Computed values

Q: What does PBEsol give for adsorbed Cl* on the (111) facet of Ag in Fm-3m (unreconstructed vicinal (557) surface with A-type steps (close-packed, square microfacet), terrace width 14.1 Å, one Cl per 8.6 Å of step length, Cl in the hcp hollow site at the terrace center, bound to 3 terrace Ag atoms)?
A: The height h above the ideal (unrelaxed) terrace is 1.99 Å and the minimum Cl-Ag distance is 2.60 Å.

Task: estimate the r2SCAN + T-matrix and Boltzmann transport result for Gd at the Al position (Gd_Al) in AlN (defect charge q = 0, n_def = 1 × 10^20 cm^-3, orientation-averaged) (remark: this method missed its lab check).
Answer: LTC at 300 K with the defect modelled solely by its mass difference ΔM 127 W/(m·K) and lattice thermal conductivity at 300 K with defect scattering from force-constant changes only 174 W/(m·K)